Q: What does harmonic transition-state theory on r2SCAN+rVV10//rev-vdW-DF2 give for the reaction Zr(N(CH3)2)3(Cp)* → Zr(cyclo[CCHCHCHCH])(N(CH3)2)3* + H* on Al-terminated D023-ZrAl3(110) (remark: the same calculation in rev-vdW-DF2 missed its lab check on barriers)?
A: The decadic logarithm of the forward rate coefficient in s⁻¹ at 200 °C is 2.8, the decadic logarithm of the forward rate coefficient in s⁻¹ at 300 °C is 4.7, the decadic logarithm of the forward rate coefficient in s⁻¹ at 400 °C is 6.0, the lg(k$_{rev}$/s⁻¹) at 300 °C, site-normalised, unit coverages is -1.2 and the log10 of the reactive sticking probability at 300 °C is -1.4.

Q: What does harmonic transition-state theory on optB88-vdW//rev-vdW-DF2 give for the elementary step MoOI$_{2}$* + * → MoOI* + I* on Mo$_{5}$Si$_{3}$(110) with Si termination (remark: the same calculation in rev-vdW-DF2 missed its lab check on barriers; the barrier may be too low, as DFT didn't follow the whole path)?
A: The decadic logarithm of the forward rate coefficient in s⁻¹ at 200 °C is 3.1, the decadic logarithm of the forward rate coefficient in s⁻¹ at 300 °C is 4.9, the decadic logarithm of the forward rate coefficient in s⁻¹ at 400 °C is 6.1 and the lg(k$_{rev}$/s⁻¹) at 300 °C, site-normalised, unit coverages is 2.9.

Task: estimate the harmonic transition-state theory on optB88-vdW//rev-vdW-DF2 result for the reaction SiH3CH3* → CH3* + SiH3* on Ni/Si-terminated NiSi(111) precovered with 1.9 Me-amd per nm² (1.54 nm² cell, Me-amd: N,N'-dimethylacetamidinate) (remark: the same calculation in rev-vdW-DF2 missed its lab check on clean surfaces' barriers; the barrier may be too high, as the path starts above the reactants' lowest state; the layer rearranges into a higher form than its reference, and a lower one may exist; the search may have missed a lower arrangement of the layer; only an estimate, as no saddle converged).
Answer: decadic logarithm of the forward rate coefficient in s⁻¹ at 200 °C -8.8, decadic logarithm of the forward rate coefficient in s⁻¹ at 300 °C -5.3, decadic logarithm of the forward rate coefficient in s⁻¹ at 400 °C -2.9 and common logarithm of the reaction probability per surface collision from the gas phase at 300 °C, layer blocking not included -16.3

Q: What does harmonic transition-state theory on r2SCAN+rVV10//rev-vdW-DF2 give for SiH(CH$_{3}$)$_{3}$* dissociation to SiH(CH$_{3}$)$_{2}$* + CH$_{3}$* on Mo(110) with 2.3 acac/nm² preadsorbed (1.75 nm² cell, acac: acetylacetonate) (remark: the same calculation in rev-vdW-DF2 missed its lab check on clean surfaces' barriers; the layer has a lower arrangement that the search missed; only an estimate, as no saddle converged; may be too fast, as any rise to the separated fragments isn't counted; further bonds break past the saddle)?
A: The decadic logarithm of the forward rate coefficient in s⁻¹ at 200 °C is 0.5, the decadic logarithm of the forward rate coefficient in s⁻¹ at 300 °C is 2.2, the decadic logarithm of the forward rate coefficient in s⁻¹ at 400 °C is 3.5 and the common logarithm of the reaction probability per surface collision from the gas phase at 300 °C, layer blocking not included is -9.8.